Formula, Space group, Theory, Result
rhombohedral strontium bismuth hafnium oxide (SrBi2HfO6), R3, DFT-r2SCAN, O 2p electron count per atom (filled states) 5.0; O 2p-band center vs. VBM (occupied states) -2.30 eV
tetragonal AgZnIn4 intermetallic, P4/mmm, DFT-r2SCAN, In 5p electron count per atom (filled states) 2.1; In 5p-band center vs. EF (occupied states) -3.28 eV
triclinic C6H10O3N2·H2O, P1, r²SCAN+rVV10, N 2p electron count per atom (filled states) 3.8; N 2p-band center vs. VBM (occupied states) -5.13 eV
Y3Fe2Ga9, Immm, DFT-r2SCAN, Y 4d electron count per atom (filled states) 2.2; Y 4d-band center vs. EF (occupied states) -2.62 eV; Fe 3d electron count per atom (filled states) 6.8; Fe 3d-band center vs. EF (occupied states) -2.25 eV; Ga 4s electron count per atom (filled states) 1.0; Ga 4s-band center vs. EF (occupied states) -7.20 eV
orthorhombic Nb2Ba2TeO10, Pbca, DFT-r2SCAN, Ba 5p electron count per atom (filled states) 5.9; Ba 5p-band center vs. VBM (occupied states) -9.97 eV; Nb 4d electron count per atom (filled states) 2.6; Nb 4d-band center vs. VBM (occupied states) -2.99 eV; Te 5s electron count per atom (filled states) 0.7; Te 5s-band center vs. VBM (occupied states) -8.72 eV
tetragonal barium silver bismuth oxide (Ba7AgBi2O2), I4/mmm, r²SCAN+rVV10, Bi 6p electron count per atom (filled states) 4.8; Bi 6p-band center vs. EF (occupied states) -2.12 eV; O 2p electron count per atom (filled states) 5.3; O 2p-band center vs. EF (occupied states) -4.08 eV
CoTeSe, P3m1, r²SCAN+rVV10, Se 4p electron count per atom (filled states) 4.4; Se 4p-band center vs. EF (occupied states) -3.58 eV
monoclinic Y2RhZn intermetallic, P21/m, DFT-r2SCAN, Y 4d electron count per atom (filled states) 2.1; Y 4d-band center vs. EF (occupied states) -1.90 eV; Rh 4d electron count per atom (filled states) 8.5; Rh 4d-band center vs. EF (occupied states) -2.43 eV; Zn 3d electron count per atom (filled states) 9.9; Zn 3d-band center vs. EF (occupied states) -7.49 eV
RbThTe2Br, P21/m, r²SCAN+rVV10, Rb 4p electron count per atom (filled states) 6.0; Rb 4p-band center vs. VBM (occupied states) -10.56 eV; Th 6d electron count per atom (filled states) 2.3; Th 5f electron count per atom (filled states) 0.6; Th 5f-band center vs. VBM (occupied states) -0.95 eV; Te 5s electron count per atom (filled states) 1.7
hexagonal lanthanum rhodium phosphide (LaRh6P4), P-6m2, DFT-r2SCAN, P 3p electron count per atom (filled states) 3.4; P 3p-band center vs. EF (occupied states) -5.40 eV
Rb2PrCl5, Pnma, r²SCAN+rVV10, Rb 4p electron count per atom (filled states) 6.0; Rb 4p-band center vs. VBM (occupied states) -8.10 eV; Pr 5d electron count per atom (filled states) 1.6; Cl 3p electron count per atom (filled states) 5.6; Cl 3p-band center vs. VBM (occupied states) -0.96 eV
rhombohedral potassium lithium zirconium sulfide (K3LiZr3S8), R-3m, DFT-r2SCAN, K 3p electron count per atom (filled states) 6.0; K 3p-band center vs. VBM (occupied states) -13.67 eV; Zr 4d electron count per atom (filled states) 2.6; S 3p electron count per atom (filled states) 4.9; S 3p-band center vs. VBM (occupied states) -2.20 eV
orthorhombic tantalum niobium molybdenum boride (TaNbMo2B4), Amm2, DFT-r2SCAN, Ta 5d electron count per atom (filled states) 3.9; Ta 5d-band center vs. EF (occupied states) -3.82 eV; Nb 4d electron count per atom (filled states) 4.1; Nb 4d-band center vs. EF (occupied states) -3.68 eV; Mo 4d electron count per atom (filled states) 5.1; Mo 4d-band center vs. EF (occupied states) -3.58 eV
monoclinic lanthanum tin fluoride (LaSnF7), P21, DFT-r2SCAN, La 5d electron count per atom (filled states) 0.8; La 5d-band center vs. VBM (occupied states) -1.99 eV; La 4f electron count per atom (filled states) 0.2; La 4f-band center vs. VBM (occupied states) -1.24 eV; Sn 5s electron count per atom (filled states) 0.5; Sn 5s-band center vs. VBM (occupied states) -5.42 eV
tetragonal Pd2RhSn intermetallic, P4/mmm, DFT-r2SCAN, Pd 4d electron count per atom (filled states) 9.3; Pd 4d-band center vs. EF (occupied states) -2.88 eV; Rh 4d electron count per atom (filled states) 8.4; Rh 4d-band center vs. EF (occupied states) -2.05 eV; Sn 5s electron count per atom (filled states) 1.4; Sn 5s-band center vs. EF (occupied states) -7.75 eV
Ca3Pd4In4, Immm, DFT-r2SCAN, Pd 4d electron count per atom (filled states) 9.5; Pd 4d-band center vs. EF (occupied states) -2.99 eV; In 5s electron count per atom (filled states) 1.3; In 5s-band center vs. EF (occupied states) -5.62 eV; In 5p electron count per atom (filled states) 2.3; In 5p-band center vs. EF (occupied states) -2.61 eV
triclinic C35H33NO4S, P1, r²SCAN+rVV10, C 2p electron count per atom (filled states) 2.9; C 2p-band center vs. VBM (occupied states) -4.63 eV; H 1s electron count per atom (filled states) 0.7; H 1s-band center vs. VBM (occupied states) -5.34 eV; O 2p electron count per atom (filled states) 4.7; O 2p-band center vs. VBM (occupied states) -3.53 eV
orthorhombic francium thallium fluoride (FrTl2F7), Cmmm, DFT-r2SCAN, Tl 6s electron count per atom (filled states) 0.6; Tl 6s-band center vs. VBM (occupied states) -4.45 eV; Tl 6p electron count per atom (filled states) 0.5; Tl 6p-band center vs. VBM (occupied states) -2.32 eV; F 2p electron count per atom (filled states) 5.6; F 2p-band center vs. VBM (occupied states) -1.29 eV
orthorhombic rubidium platinum oxide (Rb3Pt2O4), Cmcm, DFT-r2SCAN, Rb 4p electron count per atom (filled states) 6.0; Rb 4p-band center vs. VBM (occupied states) -11.10 eV; Pt 5d electron count per atom (filled states) 8.2; Pt 5d-band center vs. VBM (occupied states) -2.78 eV; O 2p electron count per atom (filled states) 5.0; O 2p-band center vs. VBM (occupied states) -3.67 eV
monoclinic potassium lead tin bromide (KPbSnBr5), C2/c, r²SCAN+rVV10, K 3p electron count per atom (filled states) 6.0; K 3p-band center vs. VBM (occupied states) -12.80 eV; Pb 6s electron count per atom (filled states) 2.0; Pb 6s-band center vs. VBM (occupied states) -6.87 eV; Pb 6p electron count per atom (filled states) 1.4; Sn 5s electron count per atom (filled states) 1.9
Tl2HfBr2Cl4, C2/m, r²SCAN+rVV10, Cl 3p electron count per atom (filled states) 5.4; Cl 3p-band center vs. VBM (occupied states) -1.85 eV
monoclinic barium actinium plutonium telluride (BaAc2Pu3Te6), C2/m, r²SCAN+rVV10, Ba 5p electron count per atom (filled states) 6.0; Ba 5p-band center vs. EF (occupied states) -14.41 eV; Ac 6d electron count per atom (filled states) 2.2; Ac 5f electron count per atom (filled states) 0.4; Ac 5f-band center vs. EF (occupied states) -3.48 eV; Pu 6d electron count per atom (filled states) 2.0
CaRu2Al9, P6/mmm, DFT-r2SCAN, Ru 4d electron count per atom (filled states) 7.7; Ru 4d-band center vs. EF (occupied states) -3.01 eV; Al 3p electron count per atom (filled states) 2.2; Al 3p-band center vs. EF (occupied states) -3.78 eV
monoclinic copper zinc iridium oxide (CuZn2IrO6), P21/c, r²SCAN+U, Cu 3d electron count per atom (filled states) 9.2; Cu 3d-band center vs. EF (occupied states) -3.96 eV; Zn 3d electron count per atom (filled states) 9.9; Zn 3d-band center vs. EF (occupied states) -5.12 eV; Ir 5d electron count per atom (filled states) 6.1; Ir 5d-band center vs. EF (occupied states) -4.99 eV
rhombohedral potassium lanthanum titanium sulfide (K3La3TiS8), R-3m, r²SCAN+rVV10, S 3p electron count per atom (filled states) 4.8; S 3p-band center vs. VBM (occupied states) -1.35 eV
monoclinic LaGaSn intermetallic, Cc, DFT-r2SCAN, Ga 4p electron count per atom (filled states) 2.1; Ga 4p-band center vs. EF (occupied states) -3.14 eV; Sn 5s electron count per atom (filled states) 1.2; Sn 5s-band center vs. EF (occupied states) -8.08 eV; Sn 5p electron count per atom (filled states) 2.7; Sn 5p-band center vs. EF (occupied states) -2.93 eV
tetragonal C10H4Cl8N2Zn, P42nm, r²SCAN+rVV10, Zn 3d electron count per atom (filled states) 10; Zn 3d-band center vs. VBM (occupied states) -4.68 eV; C 2p electron count per atom (filled states) 2.5; C 2p-band center vs. VBM (occupied states) -5.22 eV; N 2p electron count per atom (filled states) 3.6; N 2p-band center vs. VBM (occupied states) -4.44 eV
CuAgIn4, I4/mcm, DFT-r2SCAN, Cu 3d electron count per atom (filled states) 9.7; Cu 3d-band center vs. EF (occupied states) -3.35 eV; Ag 4d electron count per atom (filled states) 9.7; Ag 4d-band center vs. EF (occupied states) -5.40 eV; In 5s electron count per atom (filled states) 1.2; In 5s-band center vs. EF (occupied states) -5.19 eV
TmFe2B2, I4/mmm, DFT-r2SCAN, Tm 5d electron count per atom (filled states) 2.2; Tm 5d-band center vs. EF (occupied states) -3.58 eV; Fe 3d electron count per atom (filled states) 6.7; Fe 3d-band center vs. EF (occupied states) -2.59 eV; B 2p electron count per atom (filled states) 2.6; B 2p-band center vs. EF (occupied states) -3.26 eV
Sr2LaTaO6, P21/c, DFT-r2SCAN, La 5d electron count per atom (filled states) 1.2; La 5d-band center vs. VBM (occupied states) -2.17 eV; La 4f electron count per atom (filled states) 0.3; La 4f-band center vs. VBM (occupied states) -1.13 eV; Ta 5d electron count per atom (filled states) 2.3; Ta 5d-band center vs. VBM (occupied states) -3.04 eV
tetragonal barium magnesium aluminum germanide (Ba2Mg4AlGe3), P-4m2, DFT-r2SCAN, Ba 5p electron count per atom (filled states) 6.0; Ba 5p-band center vs. EF (occupied states) -13.53 eV; Al 3p electron count per atom (filled states) 2.8; Al 3p-band center vs. EF (occupied states) -1.77 eV; Ge 4s electron count per atom (filled states) 1.7; Ge 4s-band center vs. EF (occupied states) -8.01 eV
tetragonal barium zinc bismuth arsenide (BaZnBiAs), I4/mmm, r²SCAN+rVV10, Ba 5p electron count per atom (filled states) 6.0; Ba 5p-band center vs. EF (occupied states) -13.99 eV; Zn 3d electron count per atom (filled states) 10; Zn 3d-band center vs. EF (occupied states) -7.96 eV; Bi 6s electron count per atom (filled states) 1.8; Bi 6s-band center vs. EF (occupied states) -10.54 eV